Simulation summary

[LDA] hexagonal NbTiAlC [P63mc]: calculated band gap E_g = 0.00 eV
[LAK] tetragonal ZrPdPb2 [P4/nmm]: N(E) within ~0.2 eV of E_F = 0.431 states/eV per atom
[rSCAN] orthorhombic In2SiO5 [Pnma]: hole conductivity effective mass (directional harmonic mean) = 3.711 m0
[MEAM (force field)] trigonal Co2Cu [P-3m1], -1.5% (0001) biaxial strain: energy relative to the unstrained structure = 5.436 meV per atom, average in-plane stress (tensile positive) = -5.274 GPa